Task: estimate the DFT (PBEsol) result for PbSnSSe (R3m) (+2.4% biaxial strain in the (0001) plane, other dimensions held) (remark: without LO-TO splitting).
Answer: maximum zone-center phonon frequency (no LO-TO splitting) 212 cm^-1

Q: What does DFT (PBEsol) give for Ta₂PtPd (Cmmm) ((001) biaxial strain, ε = +1%)?
A: The lowest ω_opt(Γ) (< 0 if imaginary) is 62.47 cm^-1.

Q: What does r2SCAN meta-GGA give for CrB-type ScSi (Cmcm) (-2% uniaxial strain along [010]) (remark: without LO-TO splitting)?
A: The maximum zone-center phonon frequency (no LO-TO splitting) is 403 cm^-1.

Task: estimate the r2SCAN meta-GGA result for MoCu (Pmmn).
Answer: E_f 0.26 eV/atom

Q: What does HSE06 hybrid DFT give for Sn2PtS6 (P-3m1)?
A: The calculated VBM–CBM gap is 1.61 eV.

Task: estimate the DFT-LDA result for HfZrZnGa (I-4m2).
Answer: DOS within ~0.2 eV of E_F 0.675 states/eV per atom and mean Fermi velocity ⟨v_F⟩ 4.194 10⁵ m/s

Task: estimate the HSE06 hybrid DFT result for ZrIrPtZn (I4̄m2).
Answer: DOS within ~0.2 eV of E_F 0.249 states/eV per atom and mean Fermi velocity ⟨v_F⟩ 9.014 10⁵ m/s

Task: estimate the r2SCAN meta-GGA result for NaBi₂TaO₆ (R3) ((101̄0) plane strained biaxially by +3%, remaining dimensions unchanged).
Answer: strain energy E_s 10.09 meV atom⁻¹ and mean in-plane stress σ_∥ (positive = tensile) 3.394 GPa

Task: estimate the HSE06 hybrid DFT result for Cd₂MnS₃ (P6₃mc) ((112̄0) biaxial strain, ε = +3%) (remark: not the ground state).
Answer: magnetic moment 0.83 μB per atom

Q: What does DFT-LDA give for Rb₂NaP (P6₃/mmc)?
A: The E_f is -0.31 eV/atom.

Task: estimate the r2SCAN meta-GGA result for Cd6ZnTe7 (R3m).
Answer: electron effective mass m* 0.10 m_0

Q: What does HSE06 hybrid DFT give for Cd4ZnSe2Te3 (R3m) (on the lattice of Hg4ZnSe2Te3)?
A: The calculated VBM–CBM gap is 0.96 eV.

Q: What does DFT-LDA give for PNS (I212121) (remark: without LO-TO splitting)?
A: The maximum zone-center phonon frequency (no LO-TO splitting) is 1117 cm^-1.

Q: What does PET-OMat-S (machine-learned potential) give for Ta₄ZnPd₅ (Cmmm)?
A: The VRH shear modulus G is 51.72 GPa, the Young's modulus (Voigt–Reuss–Hill average) is 141.1 GPa, the isotropic Poisson ratio (VRH) is 0.364, the longitudinal acoustic velocity (polycrystalline average) is 4.215 km/s, the aggregate shear-wave velocity V_S is 1.950 km/s and the Debye temperature (elastic) is 258.8 K.

Task: estimate the r2SCAN meta-GGA result for Na₃SeO₄H (P4̄3m) (remark: without LO-TO splitting).
Answer: maximum zone-center phonon frequency (no LO-TO splitting) 855 cm^-1

Task: estimate the DD-r²SCANH result for RbPbTlBr6 (P312) (+0.75% biaxial strain in the (11-20) plane).
Answer: calculated minimum direct energy gap 3.588 eV

Q: What does HSE06 hybrid DFT give for LaSb₂O₄I (P4/mmm)?
A: The calculated minimum direct energy gap is 1.882 eV, the hole eff. mass (directional harmonic avg.) is 0.549 m_0, the c11 is 165.6 GPa, the c12 is 72.82 GPa, the c13 is 31.63 GPa and the c33 is 82.56 GPa.

Q: What does DFT (PBEsol) give for ScW₂B₄ (Immm) (remark: without LO-TO splitting)?
A: The maximum zone-center phonon frequency (no LO-TO splitting) is 740 cm^-1.

Task: estimate the WC result for Mg6CdO7 (R-3m).
Answer: calculated VBM–CBM gap 2.50 eV

Q: What does DFT (PBEsol) give for LaCu₂GaGe (I4mm) (in the unit cell of LaRh₂GaGe)?
A: The c-axis resistivity–mean free path product is 11.29 10⁻¹⁶ Ω m².

Task: estimate the DFT (PBEsol) result for ScCoFeGe₂ (I4̄m2) ((001) biaxial strain, ε = -2.25%).
Answer: lowest ω_opt(Γ) (< 0 if imaginary) 140.2 cm^-1

Q: What does DFT (PBEsol) give for MoB3 (C2/m)?
A: The DOS within ~0.2 eV of E_F is 0.309 states/eV per atom, the VRH shear modulus G is 184.5 GPa, the Young's modulus (Voigt–Reuss–Hill average) is 454.4 GPa, the isotropic Poisson ratio (VRH) is 0.231, the longitudinal acoustic velocity (polycrystalline average) is 9.119 km/s and the aggregate shear-wave velocity V_S is 5.391 km/s.

Q: What does r²SCAN-L give for CaCdZn2Te4 (R3m)?
A: The cell volume per atom is 33.6 Å^3/atom.

Task: estimate the r2SCAN meta-GGA result for Ti₃MoNi₂ (P4/mmm).
Answer: crystallographic density D_x 6.971 g cm⁻³, average nearest-neighbor distance 2.620 Å, length of lattice vector a 3.108 Å, lattice parameter c 8.800 Å and average distance from the Ni site to its 14 nearest neighbors 2.804 Å

Task: estimate the r2SCAN meta-GGA result for Y₂ZnAl (P4/mmm).
Answer: E_f -0.45 eV/atom

Q: What does DFT (PBEsol) give for ZrNi₂Zn₃ (P6/mmm)?
A: The electrical resistivity at 300 K is 28.9 uOhm cm.

Q: What does r²SCAN+D3(BJ) give for Ge₂As₂O (Cmc2₁)?
A: The calculated VBM–CBM gap is 0.92 eV.

Task: estimate the PET-OMat-S (machine-learned potential) result for Mn5Pt (Cmmm).
Answer: bulk modulus K 91 GPa

Q: What does HSEsol give for BaPt₂Ga₂ (I4/mmm) (in the unit cell of BaAu₂Ga₂)?
A: The DOS within ~0.2 eV of E_F is 0.462 states/eV per atom.

Task: estimate the r2SCAN meta-GGA result for BaCdOSe (P6₃mc) ((0001) biaxial strain, ε = +0.75%).
Answer: calculated minimum direct energy gap 2.081 eV

Q: What does HSE06+D3 give for YClBr₂ (C2/m) (remark: without LO-TO splitting)?
A: The maximum zone-center phonon frequency (no LO-TO splitting) is 260 cm^-1.

Q: What does DFT-LDA give for HSbS2 (C2/m) (+2.4% biaxial strain in the (010) plane)?
A: The calculated VBM–CBM gap is 1.03 eV.